DFT results

compound & space group & system & method & remark & result \\
\hline
zincblende ZnS & F-43m & substitutional Rh on the Zn site (RhZn), in the growth that favours it most, with chemical potentials relative to the elements of -0.25 eV for Rh and -1.07 eV for Zn & r²SCAN with HSE06 band edges & not checked against measurements & formation energy with the Fermi level at midgap 1.72 eV \\
amorphous oxide of In and Ga in the atomic ratio 3:1 & - & interstitial H (charge -1; with two electrons trapped on metals) & DFT (r2SCAN) & not checked against measurements; a learned potential made the glass; without the cell's charged background, about 0.2 eV higher per unit of positive charge; with the core hole its sign may differ; most sites may ionize in a larger cell; some sites aren't minima in HSE06; some sites include a lasting rearrangement of the glass; most sites are probably less stable than at charge +1 & site-averaged initial-state chemical shift of the O 1s binding energy (mean for O up to 4 Å from the defect, OH groups excluded, relative to their own defect-free values, 32 defect sites) -0.04 eV; initial-state O 1s binding energy shift (averaged over non-hydroxyl O within 4 Å of the defect, relative to the same atoms in the defect-free structure, minimum of 32 sites) -0.29 eV; maximum over 32 defect sites of the mean initial-state O 1s core-level binding-energy shift of non-hydroxyl O atoms within 4 Å of the defect, relative to the same atoms without the defect 0.18 eV \\
Mo(110) (clean) & - & band of the bend of OH bonded to three Mo (the lower in wavenumber of 2 such; one mode per cell) at the reacting site after the step H2O → OH* + H* (H2O dissociates at a bond to H), 1.1 nm² cell & r²SCAN+rVV10 & not checked against measurements; the product may have lower forms & out-of-plane IR intensity per cell 0.4 km/mol \\
Ga_As near the pseudomorphic In$_{0.5}$Ga$_{0.5}$As/InP(001) heterointerface & - & 3.8 Å into the In0.5Ga0.5As from interface 1, at a site bonded to 2 Ga + 2 In, Fermi level at the VBM of In0.5Ga0.5As, against α-Ga and grey As & DFT (r2SCAN) & one site in one model; not checked against measurements & ΔE$_f$, charge state +1 2.27 eV; ΔE$_f$, charge state 0 2.10 eV; ΔE$_f$, charge state -1 2.32 eV; ΔE$_f$, charge state -2 2.87 eV \\
fluorinated m-HfO$_2$(001) with 7.6 bridging F/nm² & - & Al atom (bonded to 3 Cl, and to O of the surface) of intact adsorbed AlCl3, coverage 0.95 per nm² & r²SCAN ΔSCF on r²SCAN+rVV10 geometries & its lab check passed, but had no case like this; one of several forms of this termination; the surface is metastable, as it has a lower form; its calibration, in a metal, may not carry over & Al 2p3/2 binding energy (referenced to the vacuum level of the adsorbate-free surface, calibrated to one measured line) 80.75 eV \\
amorphous SiO2 with 4.1 OH per nm² & - & band of the antisymmetric C-H stretch of CH2 bonded to C and N (mixed with the antisymmetric C-H stretch of CH3 bonded to N; one mode per cell) at the reacting site after the step (O)2Hf(NEtMe)2* + H2O → (O)2Hf(NEtMe)(OH)* + HNEtMe (earlier: Hf(NEtMe)4 binds at O-H and loses NEtMe as HNEtMe, then the grafted group loses NEtMe as HNEtMe to another O-H), 1.5 nm² cell & DFT-PBEsol & one small patch, and a learned potential made the glass; the product may have lower forms & mean internuclear distance r of the bonds taking part in the stretch 1.109 Å \\
acidic Si–O hydrolysis (cluster: Si(CH$_3$)(OH)$_2$-OSiH$_3$, model for: low-k SiCOH, etchant: aq. H$_3$O⁺) & - & 1 further explicit water, etchant at 1 mol/L, associative path & PBE0-D3(BJ)/SMD//B3LYP-D4 & this method missed its lab check; with so few waters the barrier may be far off & Δ‡G at 25 °C (greatest increase from the reactants or any preceding local minimum) 82.4 kJ/mol; decadic logarithm of the Eyring–Polanyi rate per bond in s⁻¹ at 25 °C with etchant at 1 mol dm⁻³ -1.7 \\
amorphous oxide of Ga and Zn in the atomic ratio 1:1 & - & O atom (bonded to 2 Ga and 1 Zn; 3.55 Å from the defect) at an O vacancy (charge +2; the missing O was bonded to 1 Ga and 3 Zn; nearest metals Ga at 2.1 Å, Zn at 2.7 Å, Zn at 2.8 Å, Zn at 2.9 Å and Ga at 3.2 Å) & DFT (r2SCAN) & such values missed their lab check; a learned potential made the glass; includes a lasting rearrangement of the glass & ¹⁷O quadrupolar coupling constant C_Q 5.72 MHz; quadrupole asymmetry parameter η 0.64 \\
amorphous oxide of Ga and Zn in the atomic ratio 5:1 & - & Ga atom (bonded to 4 O; 2.53 Å from the defect) at interstitial H (charge -1; as H on metal; nearest metals Ga at 1.5 Å, Zn at 2.1 Å, Ga at 2.5 Å, Ga at 2.8 Å and Ga at 2.9 Å) & DFT (r2SCAN) & not checked against measurements; a learned potential made the glass; usually not the lowest form at this charge; without the cell's charged background, about 0.2 eV higher per unit of positive charge; with the core hole its sign may differ & Ga 1s XPS binding energy shift (initial-state approximation) referenced to the mean of all Ga sites in the defect-free film -0.14 eV; initial-state Ga 1s core-level shift (CLS) from the same atom's binding energy in the pristine structure 0.14 eV \\
clean GaAs(110) slab & - & C atom (bonded to 3 H and C; 2.7 Å above the adsorbate-free surface's top heavy atom) of intact adsorbed AlEt3, coverage 0.74 per nm² & HSE06 ΔSCF on r²SCAN+rVV10 geometries & not checked against measurements; partly dissociated, with a bond stretched by over 18% & ΔE$_B$(C 1s) relative to C bound to 3 H and C in the free Al(C2H5)3 molecule -0.42 eV \\
amorphous SiO2 on amorphous InGaZnO4 (model 2) & - & In atom (bonded to 4 O at 2.10 to 2.12 Å and 1 N at 2.13 Å; bonded to the added N; 0.1 Å into the amorphous InGaZnO4 from the interface) at an O vacancy with added N (charge -1; 1.7 Å into the amorphous SiO2 from the interface) in a stack & r²SCAN ΔSCF on HSE06 geometries & atoms' shifts narrowly missed their lab check; one small model of the interface & In 3d binding energy shift with respect to the same atom without the defect -0.40 eV \\
Mg & P6$_3$/mmc & (10-10) cleavage & DFT (r2SCAN) & this method missed its lab check; leaves out plastic flow and lattice trapping & mode I critical stress intensity factor from the Griffith criterion, minimized over crack-front directions 0.291 MPa m^0.5; ideally brittle (Griffith) mode I toughness, maximised over crack front orientation 0.298 MPa m^0.5 \\
a-InGaZnO$_4$ cooled at a rate of 270 × 10¹² K/s & - & O atom (bonded to 1 In, 1 Ga and 1 Zn; 2.98 Å from the defect) at interstitial H (charge +1; as a hydroxyl; nearest metals Zn at 2.6 Å, In at 2.6 Å, In at 2.7 Å, Zn at 2.9 Å and Ga at 3.2 Å) & DFT (r2SCAN) & such values missed their lab check; a learned potential made the glass; includes a lasting rearrangement of the glass & ¹⁷O quadrupolar coupling constant C_Q 3.36 MHz; quadrupole asymmetry parameter η 0.12 \\
wurtzite GaN & P63mc & Fe on Ga's site next to Mg on Ga's site, charge -1, Cs symmetry, local vibrational mode: the 2nd highest of 3, in a phonon gap & RPBE at r²SCAN's lattice & its lab check passed, but had no case like this & harmonic vibrational frequency 362 cm^-1 \\
clean Ge(100)-p(2×2) buckled-dimer surface after addition of 7.8 F atoms per nm² & - & recoil ejection of F from the surface, kick along the outward normal to the F atom, which has 1 F-Ge bond to the surface and is outermost, 1.28 nm² cell at 0 K, one trajectory after a recoil of 5.425 eV & r²SCAN molecular dynamics & - & potential energy change at 7.7 fs 1.64 eV; potential energy change at 17.56 fs 3.24 eV; potential energy change at 31.03 fs 4.07 eV; potential energy change at 45.42 fs 4.43 eV; potential energy change at 64.99 fs 4.66 eV \\
the product complex of the gas-phase ligand exchange WHF5 + AlH3 → WH2F4 + AlH2F & - & singlet & PW6B95-D3(BJ)//ωB97X-D3(BJ) & not checked against measurements & enthalpy at 298 K with respect to the infinitely separated reactants -246.7 kJ/mol \\